First-principles data

Cd4Se3S(010) (Pmn2_1, #31) by r2SCAN+rVV10 => surface energy 0.45 J m-2
BaPt2As2(112) (I4/mmm, #139) by r2SCAN => surface energy 0.61 J m-2
KSrBr3(10-17) (R-3, #148) by r2SCAN+rVV10 => surface energy 0.24 J m-2
LiAu7Al2 (I4/mmm), (110) surface by r2SCAN => surface energy 0.89 J m-2
MoGa2(100) (Fddd, #70) by r2SCAN+rVV10 => surface energy 1.92 J m-2
AgHg2GaS4(001) (I-42m, #121) by r2SCAN => surface energy 0.18 J m-2
GeI2Cl2(31-1) (C2/c, #15) by r2SCAN+rVV10 (remark: perhaps lowered by a distortion) => surface energy 0.10 J m-2
AuBe5-type ZrNi5(331) (F-43m, #216) by r2SCAN => surface energy 2.50 J m-2
ZnAlON(010) (Pmc2_1, #26) by r2SCAN => surface energy 1.75 J m-2
Ti4N(010) (Cmmm, #65) by r2SCAN => surface energy 2.21 J m-2
LiAg2F4(111) (Fddd, #70) by r2SCAN => surface energy 0.30 J m-2
MoZn7(311) (Fm-3m, #225) by r2SCAN => surface energy 1.35 J m-2